DFT results

crystal & method & remark & minimum energy thermochemically required for the reaction at 0 K [eV] \\
\hline
gas-phase dissociative electron attachment e⁻ + Ru(allyl)Br → Ru(allyl) + Br⁻ & ωB97M-V//ωB97X-D3(BJ) & not checked against measurements & 0.26 \\
gas-phase electron-impact dissociative ionization CH$_3$I + e⁻ → H⁺ + CH$_2$I + 2e⁻ & ωB97M-V//ωB97X-D3(BJ) & - & 17.74 \\